Simulation summary

## sodium tetrachlorobismuthate, 2D sheet, biaxially strained in plane by +1%
HSE06@PBE results
electron affinity (EA): 4.42 eV

## PtZrSe<sub>4</sub>, 2D sheet
HSE06 results
electron affinity (EA): 4.68 eV

## InGaSe2, sheet
PBEsol results
remark: doubtful
electron affinity (EA): 4.44 eV

## BiAsSTe<sub>2</sub>, 2D sheet
PBE results
remark: doubtful
electron affinity (EA): 4.28 eV

## cadmium iodide, 2D sheet
PBE results
electron affinity (EA): 3.94 eV

## ZrSn2PtSe8, sheet
r2SCAN results
electron affinity (EA): 5.46 eV

## molybdenum trioxide, 2D sheet
PBEsol results
electron affinity (EA): 6.85 eV

## BiAsS<sub>3</sub>, 2D sheet
PBE results
electron affinity (EA): 5.14 eV

## tin diselenide, 2D sheet
r2SCAN results
electron affinity (EA): 5.23 eV

## WMoO6, sheet, -0.75% biaxial strain in its plane
revTPSS results
remark: doubtful
electron affinity (EA): 7.05 eV

## Ga4SeS3, sheet
r2SCAN+D3(BJ) results
remark: doubtful
electron affinity (EA): 3.62 eV

## Bi<sub>2</sub>InSb<sub>3</sub>Se<sub>9</sub>, 2D sheet
PBE+D3(BJ) results
remark: doubtful
electron affinity (EA): 4.62 eV